DFT results

vdW-DF-C09 gives HfMgTi2Bi2 in I4mm a volume of 22.2 Å³/atom.